First-principles data

formula; space group; method; worst-axis ρ0λ [×10⁻¹⁶ Ω m²]
Al2Ti5N3; R-3m; r2SCAN; 29.6
Mo2CoPt; Pmmm, no. 47; r2SCAN; 20.6
Ti2NiIr2CuGa2; P-4m2; r2SCAN; 26.9
MgFeZn; Imma, no. 74; r2SCAN; 34.6